{"formula": "MgIn₂GeO₆", "sg": "R3, no. 146", "case": "neutral In vacancy (V_In) (site 2 of 2), 40-atom simulation cell", "xc": "GW (G0W0@r2SCAN)", "calculated widest gap near the Fermi level [eV]": 2.193, "calculated gap between filled and empty levels [eV]": 0.824}
{"formula": "Ga8P5As3", "sg": "P1", "case": "neutral P-on-As antisite (site 2 of 3), 32-atom cell", "xc": "HSE06", "calculated widest gap near the Fermi level [eV]": 2.123, "calculated gap between filled and empty levels [eV]": 2.123}
{"formula": "Sr₂CoZnO₂Se₂", "sg": "Cm, no. 8", "xc": "r2SCAN0", "calculated widest gap near the Fermi level [eV]": 4.264, "calculated gap between filled and empty levels [eV]": 4.264, "largest spin moment on one atom [μB]": 2.489}
{"formula": "TiSi₄C₅", "sg": "Cm, no. 8", "case": "P incorporated on the C sublattice (P_C) (site 3 of 5), 6.67% P doping", "xc": "HSE06", "calculated widest gap near the Fermi level [eV]": 1.946, "calculated gap between filled and empty levels [eV]": 0.000}